{"compound": "Sc2ZrAs2Se2", "space_group": "Pmmm", "system": "neutral Sc-on-Se antisite (next to 2 Sc and 2 Zr), 28-atom cell", "method": "LDA", "DOS within ~0.4 eV of EF [states/eV per atom]": 0.329}
{"compound": "CsInTe3", "space_group": "P21/c", "system": "(010) surface plane, thickness t = 19.9 Å", "method": "PBEsol", "ionisation energy [eV]": 4.28}